Simulation summary

an adsorbed Na monomer on clean NiSi(010) (Miller indices referred to the Pnma cell with shortest edge b) was studied in r²SCAN+rVV10 (remark: the thin slab distorts; the surface is metastable, as it has a lower form), where its closest Si separation at the diffusion saddle point (lowest-barrier hop) equals 2.90 angstrom, its adatom height at the transition state of the easiest hop, relative to the clean surface's outermost atom equals 2.30 angstrom, its Bader charge in the transition state (TS) of the easiest hop equals 0.84 e and its abs(ms) of the adatom from Hirshfeld partitioning, saddle point of the lowest-barrier hop equals 0.00 μB.